DFT results

Compound & Space group & System & Functional & Volume [Å^3/atom] \\
\hline
AgCoTe$_{4}$ & P2/m & at 1 GPa & DFT-LDA & 22.9 \\
Al$_{2}$Ga$_{2}$PSb$_{3}$ & Cm & - & DFT (PBEsol) & 26.5 \\
LiAgAt2 & P3m1 & - & PET-MAD-S 1.6 (machine-learned potential) & 37.5 \\
CdMg$_{5}$S$_{3}$Se$_{3}$ & Pmm2 & - & DFT-LDA & 19.1 \\